Computed values

r2SCAN+rVV10 run on Ag2CdGeTe3Se (Cm) finished: ρ_calc = 5.95 g/cm³, E_hull (compound itself excluded from the hull) = 27 meV/atom, E_coh = 2.95 eV atom⁻¹
r2SCAN meta-GGA run on orthorhombic PbZr4C2 (Cmcm, No. 63) finished: ρ_calc = 8.02 g/cm³, E_hull (compound itself excluded from the hull) = 91 meV/atom, E_coh = 6.53 eV atom⁻¹, Fermi-level density of states = 0.38 per eV per atom
r2SCAN+rVV10 run on monoclinic IrNiSb6 (C2/m, No. 12) finished: ρ_calc = 8.29 g/cm³, E_hull (compound itself excluded from the hull) = 36 meV/atom, E_coh = 3.89 eV atom⁻¹, Fermi-level density of states = 0.39 per eV per atom
r2SCAN+rVV10 run on cubic La3AsO (Pm-3m, No. 221) finished: ρ_calc = 7.10 g/cm³, E_hull (compound itself excluded from the hull) = 253 meV/atom, E_coh = 5.44 eV atom⁻¹, Fermi-level density of states = 0.95 per eV per atom
r2SCAN meta-GGA run on monoclinic Ni3HfGe2 (C2/m, No. 12) finished: ρ_calc = 10.11 g/cm³, E_hull (compound itself excluded from the hull) = 45 meV/atom, E_coh = 5.17 eV atom⁻¹, Fermi-level density of states = 0.47 per eV per atom
r2SCAN meta-GGA run on SrCeIr4Ge4 (P4/mmm) finished: ρ_calc = 11.49 g/cm³, E_hull (compound itself excluded from the hull) = 23 meV/atom, E_coh = 5.74 eV atom⁻¹, Fermi-level density of states = 0.39 per eV per atom
r2SCAN meta-GGA run on cubic Ir2Sr2O7 (Fd-3m, No. 227) finished: ρ_calc = 7.86 g/cm³, E_hull (compound itself excluded from the hull) = 71 meV/atom, E_coh = 5.12 eV atom⁻¹, Fermi-level density of states = 0.55 per eV per atom
r2SCAN meta-GGA run on Ra3WN4 (Pbca) finished: ρ_calc = 8.17 g/cm³, E_hull (compound itself excluded from the hull) = -175 meV/atom, E_coh = 4.92 eV atom⁻¹
r2SCAN meta-GGA run on Lu16Bi15AuO48 (P1), no spin finished: ρ_calc = 9.46 g/cm³, E_coh = 5.52 eV atom⁻¹
r2SCAN meta-GGA run on TaW31 (Fm-3m) finished: ρ_calc = 19.13 g/cm³, E_hull (compound itself excluded from the hull) = -3 meV/atom, E_coh = 7.98 eV atom⁻¹, Fermi-level density of states = 0.32 per eV per atom
r2SCAN meta-GGA run on cubic CoGe53 (F-43m, No. 216) finished: ρ_calc = 5.29 g/cm³, E_hull (compound itself excluded from the hull) = 32 meV/atom, E_coh = 3.87 eV atom⁻¹, Fermi-level density of states = 0.04 per eV per atom
r2SCAN+rVV10 run on tetragonal AuCuNa (P4/nmm, No. 129) finished: ρ_calc = 8.38 g/cm³, E_coh = 3.03 eV atom⁻¹, Fermi-level density of states = 0.353 per eV per atom
r2SCAN meta-GGA run on triclinic Zr5C4 (P-1, No. 2) finished: ρ_calc = 6.37 g/cm³, E_hull (compound itself excluded from the hull) = -3 meV/atom, E_coh = 7.50 eV atom⁻¹, Fermi-level density of states = 0.26 per eV per atom
r2SCAN meta-GGA run on orthorhombic SnSc2O (Pnma, No. 62) finished: ρ_calc = 4.79 g/cm³, E_hull (compound itself excluded from the hull) = 94 meV/atom, E_coh = 5.48 eV atom⁻¹, Fermi-level density of states = 0.30 per eV per atom
r2SCAN meta-GGA run on tetragonal Ag4O3 (I41/amd, No. 141) finished: ρ_calc = 7.07 g/cm³, E_hull (compound itself excluded from the hull) = 18 meV/atom, E_coh = 2.98 eV atom⁻¹
r2SCAN meta-GGA run on monoclinic Mo2La5O12 (C2/m, No. 12) finished: ρ_calc = 6.16 g/cm³, E_hull (compound itself excluded from the hull) = -13 meV/atom, E_coh = 6.68 eV atom⁻¹